Simulation summary

- amorphous InGaZnO4 (cooled at 3 K/ps), O atom (bonded to 2 Ga and 1 Zn; 2.92 Å from the defect) at an O vacancy holding two H (charge +2; as one H on metal and a hydroxyl; the missing O was bonded to 2 In, 1 Ga and 1 Zn; nearest metals Ga at 1.9 Å, Zn at 2.1 Å, In at 2.3 Å, In at 2.5 Å and Zn at 3.3 Å): HSE06 on r2SCAN geometries (remark: such values missed their lab check; a learned potential made the glass) NQCC C_Q for ¹⁷O 5.54 MHz